compound & case & method & remark & gas-phase electronic part of the Gibbs energy barrier at 25 °C [kJ/mol] & continuum solvation part of the Gibbs energy barrier at 25 °C [kJ/mol] & zero-point part of the Gibbs energy barrier at 25 °C [kJ/mol] & thermal enthalpy part of the Gibbs energy barrier at 25 °C [kJ/mol] & entropic (-TΔS) part of the Gibbs energy barrier at 25 °C [kJ/mol] \\
\hline
the aqueous cleavage of the Si-C bond of Si(OH)3-CH2SiH3 (a cluster model of SiC or SiCO) by two HF & 3 further explicit waters, etchant at 1 mol/L, its parts already together, associative path & ωB97M-V/SMD//B3LYP-D4 & this method missed its lab check & 88.0 & 9.0 & 7.5 & -4.4 & 64.5 \\
the aqueous cleavage of the Si-Cl bond of Si(SiH3)3-Cl (a cluster model of silicon after a halogen's etch) by water & 3 further explicit waters, in pure water, associative path & ωB97M-V/SMD//B3LYP-D4 & this method missed its lab check & 41.4 & -62.1 & 0.3 & 0.0 & 45.3 \\